Relaxed structures from a DFT study of these cases:
- a regular C-C bond with added N near the interface of SiO2 on the polar faces of 4H-SiC (model 4)
- a regular C-C bond near the interface of SiO2 on the polar faces of 4H-SiC (model 4)

They can include metastable forms and reference structures, such as a clean host or a free molecule. Learned potentials proposed many of the starting structures, and made any amorphous part.

A periodic cell (C92H8NO62Si118, charge +3), relaxed in r2SCAN:
281
Lattice="11.0972 0 0 -0.4268 11.089 0 -0.2095 -0.4619 25.8273" pbc="T T T"
C 10.217 9.209 0.549
C 8.882 4.119 0.632
C 1.647 0.389 0.7
C 9.739 1.122 0.706
C 6.711 1.916 0.679
C 0.759 3.325 0.703
C 2.192 8.558 0.743
C 7.18 9.953 0.656
C 4.186 10.664 0.731
C 3.766 2.573 0.818
C 5.923 4.704 0.787
C 2.949 5.53 0.769
C -0.045 6.274 0.75
C 8.047 7.029 0.776
C 5.069 7.73 0.817
Si 6.312 0.16 1.248
Si 8.923 10.464 1.249
Si 0.349 1.61 1.335
Si 8.447 2.376 1.285
Si 2.469 3.815 1.345
Si 10.587 4.566 1.331
Si 1.673 6.789 1.294
Si 9.768 7.524 1.3
Si 0.795 9.754 1.304
Si 3.343 0.843 1.367
Si 7.629 5.306 1.362
Si 4.639 6.008 1.359
Si 6.767 8.238 1.373
Si 5.438 3.051 1.507
Si 3.845 8.981 1.51
C 6.356 0.124 3.187
C 0.367 1.594 3.227
C 8.475 2.345 3.204
C 2.492 3.808 3.249
C 10.604 4.553 3.229
C 1.665 6.788 3.209
C 9.767 7.519 3.209
C 0.8 9.722 3.207
C 8.916 10.459 3.173
C 3.36 0.843 3.259
C 5.479 3.055 3.342
C 7.625 5.29 3.253
C 4.659 6.011 3.257
C 6.78 8.253 3.257
C 3.815 8.984 3.342
Si 9.757 1.098 3.838
Si -0.047 6.282 3.845
Si 10.191 9.229 3.845
Si 7.212 9.977 3.846
Si 1.65 0.358 3.865
Si 6.79 1.826 3.882
Si 3.766 2.567 3.911
Si 0.788 3.317 3.868
Si 8.91 4.052 3.868
Si 5.932 4.787 3.911
Si 2.938 5.532 3.863
Si 8.068 7.015 3.87
Si 5.095 7.732 3.913
Si 2.084 8.49 3.883
Si 4.238 10.721 3.894
C 9.754 1.101 5.739
C -0.057 6.282 5.738
C 10.186 9.241 5.737
C 7.206 9.981 5.744
C 1.65 0.365 5.753
C 6.782 1.834 5.772
C 3.777 2.576 5.785
C 0.787 3.318 5.755
C 8.905 4.053 5.756
C 5.925 4.795 5.785
C 2.931 5.54 5.75
C 8.056 7.017 5.758
C 5.076 7.749 5.784
C 2.075 8.5 5.763
C 4.229 10.723 5.775
Si 8.062 0.603 6.404
Si 5.075 1.349 6.419
Si 2.071 2.093 6.401
Si 10.184 2.819 6.397
Si 7.209 3.557 6.411
Si 4.212 4.302 6.399
Si 1.222 5.043 6.378
Si 9.338 5.777 6.384
Si 6.354 6.515 6.412
Si 3.362 7.26 6.397
Si 0.368 8.005 6.385
Si 8.484 8.743 6.385
Si 5.508 9.48 6.405
Si 2.514 10.226 6.391
Si 10.613 10.963 6.381
C -0.056 -0.117 8.275
C 8.058 0.604 8.302
C 5.072 1.349 8.32
C 2.073 2.107 8.292
C 10.181 2.821 8.302
C 7.205 3.56 8.309
C 4.211 4.303 8.284
C 1.218 5.047 8.264
C 9.328 5.777 8.275
C 6.337 6.517 8.296
C 3.357 7.261 8.286
C 0.366 8.009 8.277
C 8.48 8.743 8.279
C 5.507 9.478 8.3
C 2.515 10.231 8.28
Si 1.656 0.382 8.893
Si 9.756 1.095 8.942
Si 6.785 1.836 8.944
Si 3.783 2.588 8.921
Si 0.784 3.339 8.921
Si 8.912 4.06 8.938
Si 5.913 4.788 8.919
Si 2.924 5.529 8.895
Si -0.064 6.275 8.888
Si 8.043 7.013 8.897
Si 5.061 7.757 8.925
Si 2.08 8.507 8.895
Si 10.184 9.253 8.9
Si 7.213 9.973 8.938
Si 4.224 10.701 8.932
C 1.668 0.399 10.766
C 9.76 1.089 10.85
C 6.796 1.83 10.844
C 3.786 2.585 10.828
C 0.774 3.352 10.82
C 8.912 4.064 10.844
C 5.902 4.777 10.81
C 2.918 5.517 10.774
C -0.064 6.278 10.761
C 8.036 7.007 10.766
C 5.057 7.75 10.819
C 2.081 8.509 10.77
C 10.194 9.261 10.78
C 7.22 9.968 10.839
C 4.234 10.686 10.831
Si 9.752 7.525 11.34
Si 3.389 0.848 11.399
Si 0.372 1.619 11.424
Si 5.498 3.043 11.443
Si 2.479 3.8 11.435
Si 7.601 5.287 11.427
Si 4.612 6.019 11.412
Si 1.643 6.778 11.352
Si 6.775 8.244 11.439
Si 0.814 9.771 11.377
Si 6.371 0.102 11.488
Si 8.502 2.341 11.501
Si 10.601 4.602 11.502
Si 3.764 8.963 11.484
Si 8.92 10.446 11.523
C 1.632 6.809 13.185
C 9.731 7.547 13.156
C 0.861 9.872 13.225
C 3.512 0.924 13.309
C 0.385 1.66 13.284
C 7.535 5.265 13.309
C 4.566 5.998 13.284
C 6.778 8.227 13.327
C 6.391 0.083 13.39
C 8.534 2.349 13.424
C 5.497 2.884 13.398
C 2.396 3.883 13.379
C 10.569 4.672 13.508
C 3.746 8.934 13.456
C 8.934 10.42 13.544
N 4.15 2.187 13.805
Si 8.094 7.011 13.843
Si 1.712 0.481 13.9
Si 5.809 4.769 13.941
Si 2.837 5.663 13.912
Si 5.099 7.679 13.948
Si 9.828 1.094 14.022
Si 0.686 3.365 14.026
Si 8.827 4.123 14.049
Si -0.036 6.537 13.964
Si 1.886 8.491 13.962
Si 10.351 9.14 13.956
Si 4.258 10.653 13.997
Si 6.882 1.772 14.064
C 3.43 3.256 14.13
Si 7.167 9.903 14.09
H 3.83 3.751 15.016
C 0.369 8.061 15.178
O 8.438 6.958 15.444
O 1.597 0.584 15.537
O 2.77 5.614 15.533
O 10.102 1.154 15.648
O 5.636 4.896 15.562
O 5.376 7.486 15.556
O 4.282 10.612 15.627
O 7.026 1.857 15.675
O 0.77 3.097 15.65
O 8.568 4.337 15.666
O 6.791 9.825 15.707
Si 0.479 1.577 16.226
H 0.346 8.121 16.26
Si 8.45 5.735 16.523
Si 5.602 6.214 16.556
Si 5.477 10.167 16.651
Si 2.882 5.555 17.161
Si 6.748 1.813 17.273
O 7.04 6.024 17.321
O 9.79 5.725 17.4
O 5.514 2.814 17.538
O 4.298 6.304 17.514
O 6.278 0.318 17.596
O 1.428 6.123 17.586
O 0.578 1.48 17.8
O 3.219 4.108 17.805
O 4.884 9.152 17.781
O 8.026 2.027 18.243
Si -0.05 6.216 18.276
Si 4.463 3.41 18.613
O -0.399 7.769 18.59
O 10.483 10.392 19.146
Si 0.235 0.879 19.265
Si 4.572 9.605 19.33
O 3.93 -0.271 19.438
O 3.712 2.288 19.451
O 5.395 4.295 19.626
O 0.017 5.236 19.579
Si -0.034 8.961 19.627
O 1.571 8.996 19.744
O 10.123 1.793 19.848
Si 8.506 1.983 19.812
O 5.944 10 20.026
O 1.585 0.922 20.151
Si 3.203 0.963 20.18
O 2.232 6.459 20.249
O 4.015 8.356 20.204
O 7.924 3.397 20.397
Si 2.511 8.018 20.626
O 7.948 0.773 20.748
Si 6.429 3.898 20.829
Si 1.065 5.445 20.777
O 8.25 9.282 20.941
O 10.579 8.497 21.106
Si 7.063 10.354 21.089
O 1.8 4.147 21.417
O 5.799 2.607 21.57
O 3.657 1.078 21.744
O 8.566 6.75 21.712
O 6.515 5.152 21.848
Si 9.147 8.259 21.791
O 0.377 6.166 22.055
O 2.128 8.216 22.209
Si 4.573 2.165 22.497
O 6.554 10.081 22.613
Si 7.474 6.103 22.721
Si 2.455 4.374 22.9
O 3.796 3.512 22.957
Si 1.384 7.019 23.026
O 2.614 5.956 23.309
O 6.633 7.372 23.38
O 9.175 8.55 23.409
Si 6.25 8.938 23.714
O 5.202 1.539 23.873
O 8.216 5.173 23.876
O 7.66 2.54 24.045
O 4.645 9.018 23.959
O 2.969 -0.343 24.136
O 0.986 1.433 24.103
O 10.126 3.272 24.085
O 1.497 3.929 24.106
O -0.026 10.058 24.072
O 0.34 7.465 24.192
Si 8.65 3.738 24.548
Si 10.374 8.672 24.493
Si 1.468 0.005 24.657
Si 0.476 2.853 24.672
Si 6.27 2.27 24.835
Si 3.47 9.631 24.856
O 7.036 9.469 25.052
O 5.749 3.838 25.215
O 2.448 8.335 25.206
H 9.539 0.669 25.433
H 2.774 5.079 25.505
H -0.254 5.796 25.482
H 7.801 6.561 25.511
H 3.625 2.121 25.551
H 4.802 7.275 25.551

A periodic cell (C92H8NO62Si118, charge +3), relaxed in r2SCAN:
281
Lattice="11.0972 0 0 -0.4268 11.089 0 -0.2095 -0.4619 25.8273" pbc="T T T"
C 10.216 9.213 0.546
C 8.88 4.13 0.634
C 1.641 0.398 0.699
C 9.733 1.132 0.706
C 6.708 1.927 0.682
C 0.754 3.334 0.703
C 2.188 8.571 0.744
C 7.177 9.957 0.66
C 4.182 10.677 0.732
C 3.761 2.585 0.814
C 5.919 4.715 0.784
C 2.941 5.544 0.767
C -0.052 6.284 0.752
C 8.04 7.041 0.777
C 5.064 7.743 0.82
Si 6.309 0.171 1.247
Si 8.919 10.472 1.246
Si 0.343 1.619 1.334
Si 8.443 2.387 1.288
Si 2.463 3.829 1.342
Si 10.582 4.577 1.332
Si 1.666 6.803 1.293
Si 9.761 7.534 1.302
Si 0.79 9.765 1.306
Si 3.337 0.856 1.364
Si 7.624 5.318 1.36
Si 4.633 6.02 1.356
Si 6.761 8.248 1.381
Si 5.432 3.064 1.504
Si 3.839 8.994 1.511
C 6.347 0.141 3.188
C 0.357 1.609 3.227
C 8.466 2.362 3.205
C 2.482 3.825 3.245
C 10.594 4.57 3.229
C 1.653 6.806 3.208
C 9.756 7.536 3.211
C 0.789 9.737 3.207
C 8.906 10.474 3.174
C 3.349 0.86 3.256
C 5.47 3.072 3.34
C 7.616 5.308 3.252
C 4.649 6.029 3.256
C 6.77 8.27 3.263
C 3.804 9.001 3.343
Si 9.746 1.114 3.839
Si -0.059 6.3 3.844
Si 10.179 9.246 3.847
Si 7.201 9.996 3.85
Si 1.639 0.373 3.862
Si 6.779 1.845 3.88
Si 3.755 2.585 3.906
Si 0.777 3.334 3.863
Si 8.899 4.071 3.869
Si 5.922 4.807 3.907
Si 2.927 5.552 3.857
Si 8.058 7.032 3.872
Si 5.083 7.751 3.913
Si 2.072 8.508 3.883
Si 4.227 10.739 3.893
C 9.738 1.121 5.742
C 0.77 3.34 5.748
C 2.915 5.565 5.743
C -0.072 6.304 5.738
C 10.171 9.261 5.74
C 1.634 0.382 5.751
C 6.769 1.857 5.771
C 3.762 2.597 5.78
C 8.89 4.075 5.758
C 5.914 4.819 5.781
C 8.043 7.039 5.76
C 5.062 7.776 5.785
C 2.06 8.523 5.763
C 7.19 10.005 5.75
C 4.214 10.746 5.774
Si 11.023 -0.106 6.383
Si 8.043 0.629 6.41
Si 5.063 1.371 6.413
Si 2.051 2.112 6.387
Si 10.167 2.84 6.394
Si 7.194 3.581 6.412
Si 4.198 4.329 6.383
Si 1.206 5.065 6.37
Si 9.323 5.799 6.387
Si 6.339 6.542 6.41
Si 3.347 7.286 6.391
Si 0.353 8.026 6.388
Si 8.468 8.766 6.388
Si 5.491 9.508 6.409
Si 2.5 10.249 6.394
C 11.021 -0.095 8.28
C 8.032 0.638 8.316
C 5.058 1.376 8.311
C 2.046 2.127 8.272
C 10.159 2.843 8.3
C 7.185 3.59 8.315
C 4.194 4.334 8.261
C 1.2 5.07 8.257
C 9.31 5.801 8.28
C 6.317 6.552 8.294
C 3.34 7.294 8.278
C 0.349 8.032 8.282
C 8.459 8.771 8.283
C 5.483 9.518 8.312
C 2.499 10.258 8.288
Si 1.636 0.406 8.891
Si 9.734 1.119 8.947
Si 3.759 2.614 8.869
Si 0.762 3.36 8.903
Si 8.894 4.083 8.945
Si 5.89 4.825 8.907
Si 2.908 5.562 8.869
Si -0.079 6.297 8.891
Si 8.025 7.04 8.898
Si 5.04 7.797 8.923
Si 2.064 8.53 8.902
Si 10.164 9.274 8.904
Si 7.193 10.003 8.947
Si 4.2 10.744 8.95
Si 6.757 1.874 8.961
C 3.751 2.622 10.738
C 2.906 5.558 10.743
C 1.645 0.42 10.769
C 0.749 3.368 10.808
C 5.873 4.826 10.797
C -0.076 6.295 10.765
C 8.016 7.032 10.766
C 5.032 7.812 10.815
C 2.067 8.533 10.781
C 10.172 9.277 10.783
C 7.197 10.003 10.848
C 9.729 1.111 10.853
C 6.754 1.881 10.892
C 8.895 4.082 10.856
C 4.205 10.752 10.879
Si 2.466 3.841 11.336
Si 9.738 7.536 11.344
Si 3.343 0.924 11.405
Si 0.345 1.629 11.417
Si 5.423 3.11 11.416
Si 7.582 5.308 11.423
Si 4.59 6.086 11.391
Si 1.632 6.796 11.363
Si 6.757 8.272 11.44
Si 0.793 9.783 11.379
Si 6.36 0.143 11.523
Si 8.477 2.362 11.527
Si 10.589 4.618 11.512
Si 3.738 9.025 11.509
Si 8.902 10.461 11.53
C 1.664 6.748 13.201
C 9.728 7.522 13.161
C 0.842 9.841 13.223
C 0.363 1.623 13.268
C 2.517 3.706 13.303
C 7.515 5.257 13.302
C 4.538 6.137 13.252
C 6.766 8.226 13.325
C 6.419 0.085 13.412
C 3.381 1.162 13.392
C 8.554 2.341 13.443
C 4.971 3.189 13.352
C 3.566 2.692 13.454
C 10.602 4.64 13.525
C 3.718 9.072 13.485
C 8.927 10.409 13.557
Si 8.082 7.003 13.84
Si 1.664 0.452 13.897
Si 5.739 4.912 13.895
Si 2.892 5.533 13.869
Si 4.672 -0.244 14.042
Si 9.852 1.078 14.031
Si 0.768 3.301 13.986
Si -0.02 6.507 13.966
Si 5.054 7.787 13.953
Si 1.889 8.47 13.966
Si 10.343 9.115 13.963
Si 8.824 4.115 14.067
Si 7.166 9.873 14.095
Si 7.083 1.611 14.27
N 5.733 2.611 14.402
C 0.37 8.036 15.178
H 5.387 2.822 15.335
O 8.418 6.957 15.442
O 1.58 0.492 15.541
O 5.577 4.999 15.517
O 2.777 5.419 15.48
O 10.148 1.148 15.646
O 0.867 3.042 15.617
O 5.297 7.569 15.563
O 8.52 4.34 15.677
O 6.786 9.772 15.709
O 4.332 10.732 15.676
O 7.486 1.524 15.833
Si 0.522 1.549 16.226
H 0.352 8.092 16.261
Si 8.403 5.744 16.532
Si 5.542 6.284 16.543
Si 5.498 10.14 16.675
Si 2.896 5.406 17.104
O 6.982 6.067 17.305
Si 6.962 1.658 17.356
O 5.725 2.719 17.423
O 9.734 5.715 17.429
O 1.415 5.896 17.548
O 4.218 6.303 17.476
O 6.362 0.216 17.698
O 3.396 3.989 17.719
O 0.579 1.487 17.807
O 4.898 9.096 17.776
Si -0.041 6.138 18.255
O 8.164 1.93 18.379
Si 4.651 3.307 18.514
O -0.284 7.722 18.534
O -0.526 10.354 19.132
Si 0.316 0.843 19.271
Si 4.63 9.522 19.342
O 3.917 2.18 19.365
O 5.58 4.195 19.529
O 3.567 10.729 19.459
O -0.006 5.206 19.596
Si 0.034 8.908 19.596
O 1.634 8.963 19.747
Si 8.624 1.928 19.942
O 10.235 1.717 19.971
O 6.005 9.921 20.035
O 1.7 0.915 20.093
Si 3.313 0.922 20.144
O 2.226 6.417 20.239
O 4.067 8.271 20.213
O 8.052 3.357 20.496
Si 2.551 7.964 20.626
O 7.996 0.731 20.839
Si 6.527 3.857 20.82
Si 1.057 5.413 20.782
O 8.309 9.262 20.948
O -0.483 8.42 21.056
Si 7.103 10.304 21.112
O 1.8 4.114 21.416
O 5.861 2.589 21.563
O 3.723 1.072 21.715
O 8.578 6.722 21.701
O 6.536 5.135 21.813
Si 9.193 8.216 21.777
O 0.386 6.131 22.072
O 2.155 8.173 22.205
Si 4.623 2.161 22.479
O 6.571 10.038 22.623
Si 7.477 6.089 22.708
O 3.841 3.512 22.909
Si 2.48 4.344 22.888
Si 1.402 6.987 23.03
O 2.63 5.922 23.31
O 6.628 7.347 23.372
O 9.214 8.507 23.394
Si 6.248 8.908 23.724
O 5.222 1.541 23.869
O 8.209 5.173 23.876
O 4.644 9.016 23.965
O 2.971 -0.326 24.136
O 0.933 1.411 24.102
O 7.676 2.54 24.054
O 10.142 3.313 24.084
O 1.554 3.871 24.108
O -0.002 10.028 24.064
O 0.366 7.44 24.201
Si 10.396 8.647 24.492
Si 8.658 3.747 24.552
Si 1.462 0.001 24.655
Si 0.478 2.85 24.671
Si 6.28 2.278 24.838
Si 3.47 9.643 24.856
O 7.041 9.436 25.057
O 5.75 3.844 25.211
O 2.447 8.35 25.208
H 9.531 0.68 25.433
H 3.62 2.135 25.547
H 2.765 5.094 25.503
H -0.264 5.805 25.484
H 7.791 6.577 25.512
H 4.799 7.29 25.554

A periodic cell (C92H8NO62Si118, charge +3), relaxed in r2SCAN:
281
Lattice="11.0972 0 0 -0.4268 11.089 0 -0.2095 -0.4619 25.8273" pbc="T T T"
C 10.218 9.206 0.544
C 8.881 4.117 0.636
C 1.647 0.387 0.699
C 9.737 1.121 0.705
C 6.711 1.915 0.684
C 0.759 3.324 0.7
C -0.046 6.272 0.748
C 2.192 8.556 0.742
C 7.179 9.954 0.653
C 4.185 10.662 0.732
C 3.765 2.571 0.817
C 5.921 4.703 0.788
C 2.947 5.528 0.767
C 8.045 7.029 0.776
C 5.067 7.729 0.817
Si 6.311 0.16 1.25
Si 8.922 10.462 1.245
Si 0.348 1.608 1.332
Si 8.446 2.374 1.288
Si 2.468 3.814 1.344
Si 10.586 4.564 1.33
Si 1.671 6.787 1.292
Si 9.767 7.523 1.298
Si 0.794 9.752 1.303
Si 3.342 0.842 1.366
Si 7.627 5.306 1.362
Si 4.637 6.008 1.359
Si 6.764 8.238 1.372
Si 5.436 3.051 1.509
Si 3.843 8.98 1.511
C 6.351 0.125 3.188
C 0.363 1.592 3.225
C 8.471 2.345 3.204
C 2.488 3.808 3.247
C 10.601 4.552 3.227
C 1.661 6.787 3.208
C 9.763 7.518 3.207
C 0.796 9.72 3.205
C 8.911 10.457 3.171
C 3.356 0.842 3.258
C 5.475 3.056 3.343
C 7.621 5.291 3.252
C 4.655 6.012 3.257
C 6.775 8.254 3.257
C 3.81 8.983 3.343
Si 9.751 1.097 3.835
Si -0.051 6.281 3.843
Si 10.185 9.228 3.842
Si 7.206 9.978 3.847
Si 1.646 0.356 3.862
Si 6.785 1.827 3.881
Si 3.762 2.567 3.91
Si 0.784 3.316 3.865
Si 8.905 4.053 3.867
Si 5.928 4.788 3.911
Si 2.934 5.532 3.861
Si 8.064 7.015 3.869
Si 5.09 7.733 3.914
Si 2.079 8.489 3.883
Si 4.233 10.721 3.895
C 9.744 1.101 5.734
C 2.926 5.54 5.748
C -0.062 6.281 5.736
C 10.178 9.239 5.733
C 7.194 9.984 5.745
C 1.642 0.362 5.75
C 6.774 1.837 5.77
C 3.771 2.576 5.784
C 0.781 3.318 5.75
C 8.898 4.056 5.754
C 5.92 4.798 5.784
C 8.049 7.018 5.757
C 5.069 7.752 5.787
C 2.069 8.498 5.763
C 4.22 10.724 5.775
Si 8.05 0.606 6.404
Si 5.069 1.349 6.418
Si 2.065 2.091 6.395
Si 10.176 2.818 6.389
Si 7.203 3.559 6.411
Si 4.208 4.303 6.396
Si 1.217 5.042 6.375
Si 9.332 5.779 6.383
Si 6.347 6.518 6.414
Si 3.355 7.259 6.398
Si 0.361 8.004 6.384
Si 8.473 8.746 6.382
Si 5.497 9.483 6.411
Si 2.506 10.223 6.392
Si 10.601 10.962 6.374
C 11.023 -0.117 8.263
C 8.038 0.612 8.302
C 5.066 1.348 8.316
C 2.067 2.103 8.283
C 10.171 2.819 8.291
C 7.199 3.565 8.309
C 4.21 4.303 8.28
C 1.215 5.044 8.262
C 9.323 5.783 8.275
C 6.329 6.523 8.298
C 3.349 7.258 8.288
C 0.356 8.009 8.277
C 8.463 8.752 8.274
C 5.487 9.487 8.312
C 2.502 10.227 8.283
Si 1.635 0.377 8.878
Si 9.738 1.095 8.931
Si 3.782 2.587 8.907
Si 0.774 3.332 8.905
Si 8.908 4.063 8.932
Si 5.91 4.793 8.924
Si 2.922 5.524 8.894
Si -0.065 6.274 8.89
Si 8.036 7.023 8.893
Si 5.049 7.762 8.932
Si 2.071 8.498 8.901
Si 10.167 9.254 8.891
Si 7.194 9.983 8.943
Si 4.202 10.713 8.946
Si 6.769 1.848 8.955
C 1.63 0.384 10.743
C 9.728 1.087 10.832
C 3.784 2.58 10.799
C 0.763 3.332 10.801
C 8.916 4.068 10.835
C 5.909 4.788 10.814
C 2.926 5.501 10.776
C -0.055 6.272 10.764
C 8.033 7.026 10.757
C 5.043 7.764 10.826
C 2.074 8.491 10.78
C 10.171 9.259 10.767
C 7.19 9.987 10.845
C 6.772 1.855 10.861
C 4.195 10.713 10.867
Si 9.756 7.521 11.332
Si 3.314 0.872 11.388
Si 0.336 1.598 11.399
Si 2.475 3.771 11.39
Si 7.621 5.307 11.412
Si 4.62 6.027 11.416
Si 1.658 6.75 11.379
Si 6.764 8.258 11.442
Si 0.792 9.746 11.355
Si 6.343 0.134 11.505
Si 8.49 2.351 11.498
Si 5.478 3.07 11.491
Si 10.611 4.591 11.495
Si 3.747 8.98 11.502
Si 8.897 10.445 11.521
C 9.775 7.526 13.146
C 1.717 6.686 13.225
C 0.837 9.784 13.196
C 3.299 1.034 13.317
C 0.326 1.593 13.254
C 2.512 3.611 13.332
C 7.645 5.334 13.284
C 4.613 6.018 13.285
C 6.777 8.251 13.33
C 6.349 0.157 13.402
C 8.549 2.368 13.412
C 5.627 3.093 13.466
C 10.641 4.628 13.499
C 3.733 9.004 13.472
C 8.908 10.41 13.544
C 3.387 2.462 13.709
Si 8.135 7.056 13.836
Si 1.582 0.38 13.867
Si 5.958 4.893 13.91
Si 2.945 5.446 13.908
Si 9.788 1.085 14.015
Si 0.744 3.266 13.977
Si 8.885 4.137 14.041
Si 0.012 6.49 13.96
Si 5.085 7.727 13.957
Si 1.909 8.429 13.958
Si 10.347 9.103 13.96
Si 4.193 10.792 14.016
Si 6.896 1.847 14.067
Si 7.125 9.94 14.087
N 4.496 2.751 14.451
H 4.375 3.506 15.124
C 0.384 8.026 15.172
O 8.448 7.007 15.443
O 1.485 0.441 15.506
O 5.738 4.972 15.529
O 2.857 5.35 15.527
O 10.053 1.17 15.642
O 0.83 3.007 15.606
O 8.6 4.382 15.65
O 5.352 7.535 15.566
O 4.227 10.691 15.643
O 7.068 1.899 15.68
O 6.741 9.87 15.7
Si 0.454 1.52 16.205
H 0.384 8.079 16.254
Si 8.47 5.777 16.515
Si 5.631 6.259 16.551
Si 5.434 10.224 16.647
Si 2.91 5.485 17.152
Si 6.761 1.852 17.271
O 7.067 6.08 17.328
O 9.812 5.749 17.389
O 5.549 2.887 17.535
O 1.456 6.102 17.515
O 4.31 6.273 17.484
O 6.244 0.371 17.593
O 0.574 1.448 17.779
O 4.867 9.184 17.767
O 3.218 4.095 17.91
Si -0.005 6.213 18.245
O 8.033 2.034 18.258
O -0.333 7.767 18.575
Si 4.504 3.417 18.653
O 10.508 10.384 19.161
Si 0.251 0.873 19.259
Si 4.588 9.602 19.329
O 3.938 -0.29 19.464
O 3.806 2.254 19.476
O 0.068 5.227 19.544
Si -0.003 8.953 19.63
O 5.429 4.301 19.667
O 10.14 1.786 19.845
Si 8.522 1.979 19.821
O 1.599 9.004 19.764
O 5.974 9.995 19.999
O 1.609 0.947 20.13
Si 3.226 0.955 20.193
O 2.261 6.46 20.23
O 4.048 8.346 20.204
O 7.948 3.385 20.431
Si 2.542 8.013 20.627
O 7.967 0.765 20.754
Si 1.101 5.438 20.755
Si 6.454 3.885 20.866
O 8.267 9.274 20.937
O -0.505 8.474 21.098
Si 7.078 10.344 21.081
O 1.836 4.143 21.403
O 5.813 2.595 21.599
O 8.575 6.742 21.718
O 3.657 1.068 21.764
Si 9.16 8.249 21.787
O 6.53 5.136 21.887
O 0.403 6.154 22.033
O 2.153 8.203 22.209
Si 4.578 2.152 22.514
O 6.553 10.067 22.599
Si 7.49 6.102 22.739
Si 2.463 4.367 22.899
O 3.798 3.496 22.979
Si 1.397 7.007 23.017
O 2.627 5.947 23.311
O 6.645 7.369 23.393
O 9.184 8.548 23.403
Si 6.255 8.935 23.713
O 5.203 1.523 23.89
O 8.238 5.177 23.894
O 7.656 2.542 24.047
O 4.65 9.013 23.961
O 2.974 -0.347 24.136
O 0.997 1.431 24.101
O 10.122 3.251 24.087
O 1.482 3.933 24.091
O -0.018 10.053 24.069
O 0.345 7.456 24.176
Si 10.383 8.665 24.487
Si 8.654 3.732 24.554
Si 1.473 0.001 24.656
Si 0.477 2.848 24.668
Si 6.271 2.267 24.841
Si 3.473 9.627 24.856
O 7.036 9.478 25.049
O 5.748 3.836 25.216
O 2.449 8.332 25.206
H 9.534 0.669 25.432
H 2.773 5.078 25.503
H -0.254 5.795 25.479
H 7.798 6.561 25.512
H 3.625 2.12 25.551
H 4.799 7.275 25.551
